Computed values

Within DFT (PBEsol), Co2Pt2PdNi in P4mm (+0.75% biaxial strain parallel to (001)) is found to have an a of 2.679 angstrom, a unit-cell edge length c of 10.78 angstrom, a calculated density of 14.45 g/cm³, a nearest-neighbor distance averaged over all atoms of 2.601 angstrom, a min. Pd–1NN distance of 2.590 angstrom and a distance from Pd to its farthest first-shell neighbor of 2.679 angstrom. Within DFT-LDA, NbRu5Al4 in P4/mmm is found to have a volume of 13.5 A^3/atom.